Simulation summary

1. Ga<sub>4</sub>BAs<sub>5</sub> in I-4m2, -1% uniaxial strain along [100]: CHGNet 0.3.0 (machine-learned potential) (remark: without LO-TO splitting) highest-frequency Γ mode without LO–TO splitting 495 cm-1